Relaxed structures from a DFT study of N on O's site next to Ta on Zr's site in ZrO2 (P21/c); at a 4-fold site of O

They can include metastable forms, forms that only their symmetry keeps from distorting, and reference structures, such as a clean host or a free molecule. Many lattices were held, and may come from another functional. Learned potentials proposed many of the starting structures, and made any amorphous part.

A supercell with the defect (1 N, 47 O, 1 Ta and 23 Zr atoms, charge -1, net moment 1 μB), relaxed in r2SCAN:
72
Lattice="-6.0151 5.2249 5.2704 -6.0151 -5.2249 5.2704 3.43 0 10.5114" pbc="T T T"
O -3.49 0.873 3.457
Zr -1.763 -0.228 3.722
Zr -4.693 -2.828 4.161
Zr -4.678 2.37 4.158
O -2.958 -1.734 4.454
O -1.116 1.269 5.139
O -0.619 -1.266 5.348
O -5.778 -1.272 5.41
O -5.804 3.949 5.374
O -3.916 -3.506 6.065
O -3.924 1.724 6.084
Zr -2.179 -2.397 6.354
Zr -2.191 2.826 6.373
Zr -5.088 0.205 6.825
Zr 0.053 0.223 6.766
O -3.361 -0.919 7.105
O -6.686 -3.891 7.775
O -6.687 1.335 7.776
O -1.519 1.338 7.772
O -0.925 -1.36 7.956
O -6.218 -1.349 8.031
O -6.191 3.866 8.004
O -4.358 -4.351 8.694
O -9.493 0.896 8.703
O -4.342 0.854 8.72
O 0.813 0.895 8.682
Zr -2.544 -0.298 9.025
Zr -7.782 -0.225 9.013
Zr 2.515 -0.233 8.971
Zr -5.537 -2.834 9.442
Zr -5.52 2.37 9.411
O -8.978 -1.733 9.727
O -3.87 -1.713 9.737
O -3.807 3.485 9.701
O -7.114 1.267 10.417
O -1.966 1.293 10.399
N -1.406 -1.314 10.623
O -6.653 -1.265 10.665
O -4.778 -3.503 11.319
O -4.788 1.749 11.341
O 0.374 1.724 11.317
Zr -3.027 -2.35 11.612
Zr -3.046 2.825 11.625
Zr -0.846 0.188 12.015
Zr -11.131 0.216 12.057
Zr -5.972 0.242 12.079
O -9.4 -0.88 12.346
O 0.924 -0.889 12.336
O -4.209 4.369 12.319
O -4.268 -0.86 12.369
O -2.381 -3.877 13.03
O -2.418 1.343 13.04
O -7.559 1.366 13.073
O -7.078 -1.342 13.286
O -1.943 -1.323 13.307
O -1.899 3.873 13.27
O -5.274 0.913 14.001
Zr -8.644 -0.219 14.266
Zr -3.527 -0.196 14.274
Zr -6.405 -2.841 14.685
Ta -6.49 2.457 14.728
O -4.734 3.495 14.946
O -4.684 -1.726 14.987
O -2.825 -3.961 15.658
O -7.968 1.263 15.658
O -2.826 1.268 15.671
O -7.497 -1.264 15.91
O -5.671 1.741 16.553
Zr -3.928 -2.399 16.89
Zr -3.931 2.826 16.869
Zr -6.836 0.223 17.312
O -5.108 -0.878 17.609

A supercell with the defect (1 N, 47 O, 1 Ta and 23 Zr atoms, charge -1, net moment 1 μB), relaxed in HSE06:
72
Lattice="-6.0151 5.2249 5.2704 -6.0151 -5.2249 5.2704 3.43 0 10.5114" pbc="T T T"
O -3.473 0.897 3.433
Zr -1.768 -0.233 3.719
Zr -4.687 -2.832 4.16
Zr -4.672 2.367 4.158
O -2.975 -1.71 4.477
O -1.101 1.27 5.132
O -5.793 -1.274 5.42
O -0.634 -1.267 5.355
O -5.814 3.95 5.382
O -3.9 -3.531 6.039
O -3.909 1.7 6.061
Zr -2.185 -2.394 6.352
Zr -2.196 2.829 6.374
Zr -5.085 0.207 6.827
Zr 0.054 0.223 6.768
O -3.382 -0.948 7.13
O -6.672 -3.893 7.766
O -6.672 1.334 7.768
O -1.504 1.338 7.764
O -6.232 -1.349 8.042
O -0.952 -1.344 7.961
O -6.205 3.868 8.011
O -4.343 -4.328 8.671
O -9.476 0.918 8.68
O -4.328 0.879 8.696
O 0.832 0.921 8.656
Zr -2.548 -0.301 9.029
Zr -7.786 -0.226 9.015
Zr 2.511 -0.234 8.969
Zr -5.533 -2.842 9.443
Zr -5.513 2.37 9.413
O -3.822 3.51 9.726
O -8.993 -1.71 9.752
O -3.886 -1.69 9.758
O -7.098 1.27 10.408
O -1.955 1.297 10.392
N -1.433 -1.307 10.631
O -6.668 -1.266 10.675
O -4.763 -3.529 11.293
O -4.772 1.727 11.32
O 0.39 1.698 11.293
Zr -3.031 -2.349 11.607
Zr -3.049 2.829 11.624
Zr -0.843 0.188 12.015
Zr -11.126 0.218 12.057
Zr -5.966 0.245 12.082
O -4.226 4.345 12.343
O -9.417 -0.906 12.371
O -4.28 -0.882 12.39
O 0.908 -0.912 12.359
O -2.363 -3.878 13.02
O -2.4 1.342 13.03
O -7.551 1.363 13.06
O -7.091 -1.342 13.294
O -1.954 -1.325 13.314
O -1.915 3.874 13.278
O -5.258 0.926 13.976
Zr -8.644 -0.22 14.264
Zr -3.531 -0.201 14.273
Zr -6.399 -2.846 14.688
Ta -6.483 2.452 14.73
O -4.701 -1.702 15.013
O -4.74 3.524 14.97
O -2.81 -3.958 15.648
O -7.957 1.257 15.653
O -2.813 1.271 15.66
O -7.509 -1.266 15.919
O -5.658 1.723 16.538
Zr -3.931 -2.396 16.893
Zr -3.934 2.831 16.865
Zr -6.831 0.225 17.311
O -5.123 -0.903 17.634

A supercell with the defect (1 N, 47 O, 1 Ta and 23 Zr atoms, charge -1, net moment 1 μB), relaxed in PBEsol:
72
Lattice="-6.0151 5.2249 5.2704 -6.0151 -5.2249 5.2704 3.43 0 10.5114" pbc="T T T"
O -3.49 0.874 3.449
Zr -1.763 -0.233 3.719
Zr -4.698 -2.837 4.159
Zr -4.682 2.362 4.158
O -2.964 -1.731 4.454
O -1.115 1.268 5.139
O -5.779 -1.27 5.408
O -0.625 -1.264 5.35
O -5.811 3.951 5.374
O -3.914 -3.508 6.059
O -3.92 1.724 6.08
Zr -2.182 -2.389 6.351
Zr -2.187 2.835 6.371
Zr -5.091 0.212 6.824
Zr 0.048 0.232 6.769
O -3.36 -0.913 7.106
O -6.683 -3.889 7.776
O -6.684 1.337 7.777
O -1.519 1.344 7.774
O -6.217 -1.35 8.031
O -0.927 -1.37 7.962
O -6.195 3.865 8.006
O -4.355 -4.351 8.692
O -9.487 0.9 8.696
O -4.343 0.852 8.721
O 0.809 0.887 8.685
Zr -2.543 -0.295 9.026
Zr -7.779 -0.232 9.012
Zr 2.517 -0.24 8.969
Zr -5.535 -2.839 9.445
Zr -5.524 2.364 9.416
O -8.982 -1.73 9.73
O -3.858 -1.723 9.735
O -3.809 3.482 9.705
O -7.115 1.266 10.419
O -1.961 1.289 10.4
N -1.386 -1.325 10.613
O -6.653 -1.263 10.665
O -4.776 -3.503 11.321
O 0.375 1.727 11.315
O -4.787 1.751 11.341
Zr -3.023 -2.345 11.611
Zr -3.044 2.833 11.628
Zr -0.853 0.195 12.012
Zr -11.135 0.223 12.059
Zr -5.973 0.25 12.083
O 0.919 -0.89 12.333
O -4.213 4.369 12.322
O -9.404 -0.881 12.351
O -4.27 -0.855 12.369
O -2.386 -3.881 13.033
O -2.42 1.342 13.042
O -7.555 1.376 13.081
O -7.081 -1.339 13.287
O -1.947 -1.327 13.302
O -1.9 3.87 13.27
O -5.27 0.917 14.004
Zr -8.644 -0.227 14.267
Zr -3.522 -0.202 14.272
Zr -6.405 -2.845 14.686
Ta -6.49 2.456 14.728
O -4.736 3.478 14.942
O -4.684 -1.728 14.985
O -2.825 -3.962 15.658
O -7.961 1.266 15.656
O -2.823 1.267 15.673
O -7.501 -1.261 15.91
O -5.669 1.742 16.544
Zr -3.927 -2.394 16.888
Zr -3.929 2.831 16.871
Zr -6.838 0.228 17.314
O -5.109 -0.878 17.611

A supercell with the defect (1 N, 47 O, 1 Ta and 23 Zr atoms, charge -1, net moment 1 μB), relaxed in RPBE:
72
Lattice="-6.0151 5.2249 5.2704 -6.0151 -5.2249 5.2704 3.43 0 10.5114" pbc="T T T"
O -3.511 0.841 3.486
Zr -1.761 -0.231 3.719
Zr -4.699 -2.83 4.161
Zr -4.682 2.366 4.158
O -2.94 -1.766 4.421
O -1.133 1.264 5.145
O -0.606 -1.262 5.34
O -5.764 -1.266 5.403
O -5.791 3.953 5.366
O -3.937 -3.473 6.096
O -3.944 1.758 6.115
Zr -2.179 -2.393 6.351
Zr -2.187 2.829 6.373
Zr -5.092 0.21 6.827
Zr 0.048 0.229 6.765
O -3.338 -0.882 7.071
O -6.697 -3.886 7.783
O -6.7 1.34 7.785
O -1.532 1.344 7.779
O -6.204 -1.353 8.024
O -0.908 -1.372 7.951
O -6.178 3.861 7.996
O -4.378 -4.385 8.727
O -9.513 0.866 8.733
O 0.793 0.863 8.713
O -4.361 0.823 8.75
Zr -2.539 -0.296 9.023
Zr -7.78 -0.229 9.013
Zr 2.521 -0.235 8.968
Zr -5.541 -2.837 9.444
Zr -5.524 2.366 9.413
O -8.959 -1.763 9.697
O -3.845 -1.748 9.704
O -3.786 3.45 9.669
O -7.129 1.262 10.425
O -1.975 1.284 10.406
N -1.384 -1.316 10.615
O -6.639 -1.262 10.659
O 0.355 1.756 11.349
O -4.799 -3.47 11.351
O -4.806 1.776 11.368
Zr -3.024 -2.345 11.61
Zr -3.044 2.827 11.626
Zr -0.853 0.191 12.014
Zr -11.134 0.219 12.058
Zr -5.976 0.244 12.081
O 0.941 -0.86 12.304
O -9.379 -0.847 12.315
O -4.254 -0.832 12.342
O -4.19 4.398 12.287
O -2.398 -3.874 13.037
O -2.435 1.346 13.048
O -7.572 1.376 13.083
O -7.066 -1.344 13.281
O -1.933 -1.327 13.298
O -1.886 3.867 13.263
O -5.29 0.887 14.031
Zr -8.643 -0.224 14.267
Zr -3.525 -0.198 14.275
Zr -6.406 -2.843 14.687
Ta -6.494 2.46 14.73
O -4.716 3.461 14.915
O -4.663 -1.757 14.956
O -2.839 -3.965 15.664
O -7.982 1.263 15.665
O -2.838 1.265 15.68
O -7.485 -1.259 15.904
O -5.682 1.765 16.579
Zr -3.924 -2.396 16.89
Zr -3.924 2.831 16.871
Zr -6.839 0.225 17.314
O -5.088 -0.848 17.579
